{"formula": "amorphous HfO2 with 6.7 OH/nm²", "case": "reaction Hf(NMe2)4 → HfC8H24N4(H)* (in which the surface's O-H bond parts, with what it took from the surface in brackets; Hf(NMe2)4 = tetrakis(dimethylamido)hafnium) at a full inhibitor layer of butyltrihydroxysilane (bound by Si(nBu)(OH)3 + OH* → SiC4H11O3* + H2O; 4.2 per nm²), less one molecule per cell,, 1.19 nm² supercell", "xc": "HSE06-D3(BJ)//r2SCAN+rVV10", "remark": "not checked against measurements; from a constrained structure, not a true saddle; one patch of a glass that a learned potential made; the reference layer relaxed to a lower form", "ETS − E(separated reactants) [eV]": -0.65, "ΔE‡ (from the adsorbed state) [eV]": 0.33}
{"formula": "bare TiN(100)", "case": "reaction [C3H7O]* + MoO2Cl2 → Cl* + [C3H7O]MoO2Cl at a full inhibitor layer of isopropanol (bound by iPrOH → C3H7O* + ½ H2; 5.0 per nm²), less one molecule per cell,, 1.78 nm² cell", "xc": "optB88-vdW//r2SCAN+rVV10", "remark": "not checked against measurements", "ETS − E(separated reactants) [eV]": -1.06, "ΔE‡ (from the adsorbed state) [eV]": 0.53, "reaction energy to the fully separated products, referenced to the separated reactants [eV]": -0.06}
{"formula": "clean tungsten (110) surface", "case": "reaction SiH(NMe2)3 → Si(NMe2)3* + H* (SiH(NMe2)3 = tris(dimethylamino)silane) at a full inhibitor layer of aniline (bound by aniline → C6H6N* + ½ H2; 2.7 per nm²), 1.48 nm² supercell", "xc": "r2SCAN+rVV10", "remark": "not checked against measurements", "ETS − E(separated reactants) [eV]": 0.85, "ΔE‡ (from the adsorbed state) [eV]": 1.69, "ΔE, separated reactants → adsorbed products [eV]": -1.09}
{"formula": "clean copper (111) surface", "case": "reaction Ru(EtCp)2 → C14H17Ru* + H* (by C-H scission; Ru(EtCp)2 = bis(ethylcyclopentadienyl)ruthenium) at a full inhibitor layer of p-toluidine (bound by toluidine → C7H8N* + ½ H2; 4.0 per nm²), less one molecule per cell,, 1.48 nm² supercell", "xc": "optB88-vdW//r2SCAN+rVV10", "remark": "not checked against measurements; an unconfirmed saddle; the inhibitors move aside, over an unknown barrier", "ETS − E(separated reactants) [eV]": 0.13, "ΔE‡ (from the adsorbed state) [eV]": 1.16, "ETS(inhibited) − ETS(uninhibited), each at its best site [eV]": -0.04}
{"formula": "Mo native oxide, modeled as a-MoO3 with 4.1 OH/nm²", "case": "reaction [C5H4N]H* + Ru(EtCp)2 → [C5H4N]Ru(EtCp)* + EtCpH (Ru(EtCp)2 = bis(ethylcyclopentadienyl)ruthenium) at a full inhibitor layer of pyridine (bound by pyridine → C5H4N* + H*; 2.0 per nm²), 1.46 nm² supercell", "xc": "HSE06-D3(BJ)//r2SCAN+rVV10", "remark": "not checked against measurements; a structure isn't fully relaxed; from a constrained structure, not a true saddle; its electronic state is in doubt; one patch of a glass that a learned potential made", "ETS − E(separated reactants) [eV]": 2.47, "ΔE‡ (from the adsorbed state) [eV]": 3.36}
{"formula": "clean ruthenium (0001) surface", "case": "reaction [C5H14NSi]* + TiBr4 → Br* + [C5H14NSi]TiBr3* at a full inhibitor layer of (dimethylamino)trimethylsilane (bound by SiMe3(NMe2) → SiC5H14N* + ½ H2; 1.9 per nm²), 1.57 nm² supercell", "xc": "r2SCAN+rVV10", "remark": "not checked against measurements; from a constrained structure, not a true saddle; the top may be a constrained point on the way into the layer", "ETS − E(separated reactants) [eV]": -0.87}
{"formula": "amorphous SiO2 with 4.1 OH/nm²", "case": "reaction O-[C3H9Si]* + SiH2I2 → O-SiH2I* + [C3H9Si]I at a full inhibitor layer of (dimethylamino)trimethylsilane (bound by SiMe3(NMe2) + H* → SiC3H9* + C2H7N; 2.8 per nm²), less one molecule per cell,, 1.45 nm² supercell", "xc": "r2SCAN+rVV10", "remark": "not checked against measurements; one patch of a glass that a learned potential made; the slab has a lower form", "ETS − E(separated reactants) [eV]": 1.84, "ΔE‡ (from the adsorbed state) [eV]": 2.35, "ΔE, separated reactants → adsorbed products [eV]": -0.19, "reaction energy to the fully separated products, referenced to the separated reactants [eV]": 0.05}
{"formula": "hydroxylated (0001) surface of wurtzite ZnO with 5.6 bridging OH groups per nm²", "case": "reaction MoCl5 → MoCl3* + Cl* + Cl* (in which further bonds part too), 1.08 nm² supercell", "xc": "HSE06-D3(BJ)//r2SCAN+rVV10", "remark": "r2SCAN+rVV10 missed its lab check on barriers; a lower path may exist; other bonds change too; the polar slab has an unscreened field", "ETS − E(separated reactants) [eV]": -4.70}
{"formula": "(0001) surface of wurtzite CoO bearing 5.7 bridging OH groups per square nanometre, representing cobalt native oxide", "case": "reaction O-H* + Hf(NMe2)4 → O-Hf(NMe2)3* + HNMe2 (Hf(NMe2)4 = tetrakis(dimethylamido)hafnium) at a full inhibitor layer of ethanol (bound by EtOH + OH* → C2H5O* + H2O; 5.7 per nm²), less one molecule per cell,, 1.40 nm² supercell", "xc": "HSE06-D3(BJ)//r2SCAN+rVV10", "remark": "not checked against measurements", "ETS − E(separated reactants) [eV]": 1.00, "ΔE‡ (from the adsorbed state) [eV]": 1.72, "ΔE, separated reactants → adsorbed products [eV]": 0.07, "reaction energy to the fully separated products, referenced to the separated reactants [eV]": -0.10}